formula & theory & remark & result \\
\hline
fluorine substituting for oxygen in amorphous InGaZnO$_{4}$ generated with a cooling rate of 270 K/ps & HSE06 (relaxed in HSE06) & a learned potential made the glass; not checked against measurements; some of its traps are shallow in r2SCAN, and may ionise in a larger cell & spread (1σ) of the +1/-1 defect transition level over sites 0.26 eV \\
substitutional nitrogen impurity (N_O) in an amorphous oxide of In and Ga in the atomic ratio 2:1 & r²SCAN & a learned potential made the glass; not checked against measurements, and a related check on crystals missed; a single hole may be bound too weakly & spread (1σ) of the +1/0 defect transition level over sites 0.45 eV; spread (1σ) of the 0/-1 defect transition level over sites 0.24 eV; site-to-site standard deviation of the charge transition level ε(+1/0) relative to the VBM 0.41 eV; site-to-site standard deviation of the charge transition level ε(0/-1) relative to the VBM 0.28 eV \\
Cl_O defect in a-In-Ga-Zn-O with a cation ratio of In:Ga:Zn = 2:1:1 & HISS & a learned potential made the glass; not checked against measurements; some of its traps are shallow in r2SCAN, and may ionise in a larger cell & spread (1σ) of the +1/-1 defect transition level over sites 0.38 eV \\